We ran DFT (PBEsol) on orthorhombic Ti2Ta2Si3Ge (space group Pmm2) (+2.4% (001) biaxial strain) and found that its density of states within about 0.2 eV of the Fermi energy is 0.527 states/eV per atom, its energy difference ΔE with respect to the unstrained lattice is 16.58 meV/atom and its mean in-plane stress σ∥ (positive = tensile) is 6.850 GPa.
We ran SevenNet-l3i5 (machine-learned potential) on hexagonal Fe2Re (space group P63/mmc) (remark: without LO-TO splitting) and found that its maximum zone-center phonon frequency (no LO-TO splitting) is 425 cm^-1.
When CaSrHf2O6 (space group P4/mmm) is calculated with revPBE, the computed band gap is 3.8 eV.
When a sheet of InGaS2 (+1% biaxial strain in its plane) is calculated with DFT (PBE) (remark: without LO-TO splitting), the maximum zone-center phonon frequency (no LO-TO splitting) is 313 cm^-1.
We ran PW91 on InScN2 (space group P3m1) and found that its conduction-band effective mass is 0.22 m0.
We ran MACE-MPA-0 (machine-learned potential) on CsLiAu2 (space group P4/mmm) (at 2 GPa) and found that its V/N is 24 A^3/atom.
When tetragonal LaYAl2O6 (space group P4/mmm) is calculated with DFT (PBE), the V/N is 11 A^3/atom.
We ran DFT (PBE) on MoWRu4Co2 (space group P-6m2) (-1% biaxial strain in the (0001) plane) and found that its V/N is 14 A^3/atom.
When AlCu (space group R-3m) (+2.4% uniaxial strain along [0001]) is calculated with PET-OMat-S (machine-learned potential), the softest optical mode frequency at q = 0 (negative if unstable) is 139.7 cm^-1.
We ran r2SCAN meta-GGA on B2 AgGd (space group Pm-3m) and found that its magnetic moment is 3.8 μB/atom.
When monoclinic NiCu2 (space group C2/m) is calculated with DFT (PBEsol), the V/N is 11 A^3/atom.
When TiVGe4 (space group F222) (+0.8% uniaxial strain along [100]) is calculated with rev-vdW-DF2, the density of states within about 0.2 eV of the Fermi energy is 0.470 states/eV per atom.